First-principles data

HSE gives a defect pair of a Sc substitutional on Mg and a Ga substitutional on Mg (ScMg–GaMg) in magnesium oxide (MgO) (charge -1, spin 1/2, about C2v symmetry, nucleus: Mg with 6 O at 2.09 to 2.16 Å, 2.88 Å from the atom with the most spin, mean of 4 alike) a ²⁵Mg NQCC of 2.61 MHz, an electric field gradient asymmetry parameter of 0.56, a spin-up minus spin-down electron count in the atom's Voronoi cell of 0.022 electrons, a spin-up minus spin-down s occupation in the atom's PAW sphere of 0.001 electrons, a local p-channel spin population (PAW-sphere projection) of 0.001 electrons and a d-orbital spin population in the atom's PAW sphere of 0.002 electrons.